According to transition-state theory on optB88-vdW//r2SCAN+rVV10, the reaction O-H* + RuCp2 → O-Ru(C5H5)* + CpH (RuCp2 = bis(cyclopentadienyl)ruthenium) at a full inhibitor layer of acetic acid (bound by AcOH + OH* → C2H3O2* + H2O; 0.7 per nm²) on methylated amorphous SiO2 (a model of SiOCH), with 2.8 Si-CH3 and 1.4 OH per nm² (1.45 nm² cell, gas at 10 Pa) (remark: not checked against measurements; one patch of a glass that a learned potential made; the slab may have a lower form; with estimated vibrations) has an activation energy for reaction out of the adsorbed state from the Arrhenius equation at 250 °C of 2.21 eV, a base-10 logarithm of the unimolecular rate constant from the adsorbed state in s⁻¹ at 250 °C of -9.3, a lg(k_rev/s⁻¹), T = 250 °C of 6.9, an EA (Arrhenius) for volatile product desorption at 250 °C of 1.33 eV, a log10 k in s⁻¹ for the product desorption step at 250 °C of 5.7 and a log10 of the probability of reaction per gas-surface collision at 250 °C of -20.8.
According to r2SCAN+rVV10, layered hexagonal (held flat) GaN with Y on 41.7% of the cation sites (stress-free, one quasi-random Ga28Y20N48 cell) has an effective coordination number of Ga of 3.7, an average bond length of Ga of 1.993 Å, an effective coordination number of Y of 4.6, an average bond length of Y of 2.276 Å, an effective coordination number of N of 3.6 and an average bond length of N of 2.072 Å.